VZr2Hf3N6 [P3m1] | PET-OMAD-S (machine-learned potential) | ΔE_f -1.75 eV/atom
Rh2YMgGe2 [P-3m1] | LDA | ΔE_f -0.83 eV/atom
SnFeRuZr [P-43m] | r²SCAN | ΔE_f -0.32 eV/atom
Al3CuCoPdHf3 [P-6] | PBEsol | ΔE_f -0.60 eV/atom
KRbCd2Rh2Cl12 [C2] | PBEsol | ΔE_f -1.14 eV/atom
YMg2SbO6 [R3] | rSCAN | ΔE_f -2.83 eV/atom
CuCdHgGaS4 [I-4] | optB88-vdW (remark: doubtful: it includes the strain energy of another functional's geometry) | ΔE_f -0.65 eV/atom
VNaN2 [Fd-3m] | PET-MAD-S 1.6 (machine-learned potential) | ΔE_f -0.69 eV/atom
NiFe5Mn2 [P4mm] | MACE-MPA-0 (machine-learned potential) | ΔE_f 0.06 eV/atom
Au3Ag2MgSc [C2] | HSE06 | ΔE_f -0.38 eV/atom
Ag2V [Cmcm] | PBEsol | ΔE_f 0.34 eV/atom
SnTiSSe3, sheet | r²SCAN | ΔE_f -0.82 eV/atom
MgAsP [Pna2_1] | mBEEF (remark: doubtful: it includes the strain energy of another functional's geometry) | ΔE_f -0.44 eV/atom
Ca8Bi3SbO2 [Amm2] | HSE06 | ΔE_f -1.66 eV/atom
Al2Ge2O7 [C2/c] | PBEsol | ΔE_f -2.33 eV/atom
CuLaO3 [R-3c] | PBEsol | ΔE_f -2.13 eV/atom
GaIn2P3 [P-4m2] | r²SCAN | ΔE_f -0.40 eV/atom
Pd2Ni2Pt4Mg [Imm2] | TM (remark: doubtful: it includes the strain energy of another functional's geometry) | ΔE_f -0.19 eV/atom
BaBi2In2O7 [R32] | PBEsol | ΔE_f -1.56 eV/atom
Sc2Ru4GaTl [P4/mmm] | PBEsol | ΔE_f -0.19 eV/atom
SiGeO4 [I-4] | vdW-DF2 | ΔE_f -2.29 eV/atom
CdZn2Te3 [Cmc2_1] | LDA (remark: doubtful: it includes the strain energy of another functional's geometry) | ΔE_f -0.35 eV/atom
ZnSnS2 [P-3m1] | WC | ΔE_f -0.44 eV/atom
NbTa2TiO8 [C222] | AM05 (remark: doubtful: it includes the strain energy of another functional's geometry) | ΔE_f -2.80 eV/atom